Calculated properties

When silicon at an interstitial site (Si$_{i}$) in wurtzite beryllium oxide (P6$_{3}$mc) is calculated with r2SCAN with HSE06 band edges (remark: a lower state may be missing; an unsure finite-size correction; the host's gap may be too narrow), the (4+/2+) CTL above the VBM is 3.85 eV, the (4+/2+) CTL below the CBM is 5.72 eV, the (2+/0) CTL above the VBM is 6.26 eV and the (2+/0) CTL below the CBM is 3.30 eV.
When a C atom (in C2H5S; bonded to 3 H and C) of reacted EtSH (split into C2H5S (on In) and H (on O)) on clean In$_{2}$O$_{3}$(111) (bixbyite, space group Ia-3) (adsorbed at an areal density of 0.56/nm²) is calculated with PBEsol ΔSCF on r2SCAN+rVV10 geometries (remark: not checked against measurements; other products may be lower), the C 1s core-electron binding energy shift (ΔCEBE) from C bonded to 3 H and C in an isolated EtSH molecule is -0.82 eV.
We ran transition-state theory on rev-vdW-DF2//r2SCAN+rVV10 on tricarbonyl(2,3-dimethylbutadiene)ruthenium adsorbed on a full inhibitor layer of acetic acid (bound by AcOH + OH* → C2H3O2* + H2O; 3.4 per nm²) on amorphous SiO2 with 4.1 OH per nm² (1.45 nm² cell) (remark: not checked against measurements; one patch of a glass that a learned potential made; the slab has a lower form; with estimated vibrations) and found that its lg(k$_{des}$/s⁻¹), molecular desorption, T = 150 °C is 12.2.
When gaseous Mo(Me-amd)⁻ (septet, anion of: (N,N'-dimethylacetamidinato)molybdenum) is calculated with PBE0-D3(BJ)//ωB97X-D3(BJ) (remark: a ground state's spin is unsure), the electronic energy difference E(quintet) − E(septet) is 0.27 eV.
We ran GGA-PBEsol on wurtzite GaN with B on 8.33% of the cation sites (stress-free, one quasi-random Ga44B4N48 cell, single domain) (remark: not checked against measurements) and found that its piezoelectric tensor component e$_{33}$ is 0.62 C/m2, its piezoelectric tensor component e$_{31}$ is -0.39 C/m2, its piezoelectric tensor component e$_{15}$ is -0.26 C/m2 and its e31,f is -0.54 C/m2.
We ran B2GP-PLYP-D3(BJ)//ωB97X-D3(BJ) on the MoH + CO dissociation channel of the isolated MoH(CO) molecule (remark: not checked against measurements) and found that its BDE at 0 K is 0.93 eV.
We ran rev-vdW-DF2 on the reaction Al(CH3CH(CH2)CH3)3I* + Cu* → Al(CH3CH(CH2)CH3)2I* + Cu(CH3CH(CH2)CH3)* on Al-terminated θ-CuAl2(001) (remark: this method puts whole depositions too far uphill; the surface itself rearranges) and found that its energy change of the surface reaction, each species adsorbed on its own is -0.39 eV.
We ran r2SCAN+rVV10 on lone indium atom on a free-standing one-layer 1T-SnS$_{2}$ membrane with two S vacancies, one in each face and as near each other as possible (remark: not checked against measurements) and found that its ΔE‡ for passage through the sheet, relative to the landing site is 1.51 eV and its penetration barrier through the sheet from the most stable site is 1.54 eV.